First-principles data

Crystal	System	Method	Remark	Result
Pca2₁ HfO2	(011) film at +2% biaxial strain, uniform polarization reversal through the tetragonal structure	DFT-r2SCAN	not checked against measurements; the tetragonal structure is distorted	energy barrier to polarisation reversal, ΔE_b 70.8 meV per formula unit; P_sp (half the switching charge along c) 45.6 μC/cm²
polar orthorhombic (Pca21) Hf0.5Zr0.5O2 with La on 6.25% of the cation sites and compensating vacancies on 1.56% of the O sites	(111) film at +2% biaxial strain, one quasi-random Hf15Zr15La2O63 cell, uniform polarization reversal through the tetragonal structure	DFT-PBEsol	not checked against measurements; the tetragonal structure is distorted	energy barrier to polarisation reversal, ΔE_b 37.8 meV per formula unit; E_reversed − E_initial (dopants fixed in place) 29.1 meV per formula unit; P_sp (half the switching charge along c) 42.2 μC/cm²
Al,Nb-codoped polar orthorhombic HfO2 (Pca2₁) with 6.25% Al and 6.25% Nb on the cation sites	stress-free, one quasi-random Hf28Al2Nb2O64 cell, uniform polarization reversal with oxygen crossing the cation planes, through Pbcm	DFT (LDA)	not checked against measurements	energy barrier to polarisation reversal, ΔE_b 150.1 meV per formula unit; E_reversed − E_initial (dopants fixed in place) 2.8 meV per formula unit; P_sp (half the switching charge along c) 71.9 μC/cm²
Pca2₁ Hf0.5Zr0.5O2 with 6.25% Ta on cation sites and 3.12% N on anion sites	stress-free, one quasi-random Hf15Zr15Ta2O62N2 cell, uniform polarization reversal with the polar and spacer layers swapping roles	DFT-r2SCAN	not checked against measurements; another path to the same state is lower	energy barrier to polarisation reversal, ΔE_b 64.7 meV per formula unit
ytterbium-doped wurtzite GaN (8.33% of cation sites)	stress-free, one quasi-random Ga44Yb4N48 cell, lowest unconstrained path found for polarization reversal in 48 formula units	DFT-PBEsol	not checked against measurements	energy barrier to polarisation reversal, ΔE_b 97.4 meV per formula unit
Hf0.5Zr0.5O2:Ca (Pca2₁, 3.12% cation-site substitution, 1.56% of O sites vacant for charge balance)	(001) film at -1% biaxial strain, one quasi-random Zr16Hf15CaO63 cell, uniform polarization reversal through the tetragonal structure	DFT (LDA)	not checked against measurements	energy barrier to polarisation reversal, ΔE_b 43.4 meV per formula unit; E_reversed − E_initial (dopants fixed in place) 18.0 meV per formula unit; P_sp (half the switching charge along c) 53.6 μC/cm²
wurtzite GaN with Be on 6.25% of the cation sites and compensating vacancies on 2.08% of the N sites	stress-free, one quasi-random Ga45Be3N47 cell, lowest unconstrained path found for polarization reversal in 48 formula units	DFT-r2SCAN	not checked against measurements	energy barrier to polarisation reversal, ΔE_b 106.9 meV per formula unit
polar orthorhombic (Pca21) HfO2 with Sc on 6.25% of the cation sites and Nb on 6.25% of the cation sites	stress-free, one quasi-random Hf28Sc2Nb2O64 cell, uniform polarization reversal with the polar and spacer layers swapping roles	DFT-PBEsol	not checked against measurements; another path to the same state is lower	energy barrier to polarisation reversal, ΔE_b 81.9 meV per formula unit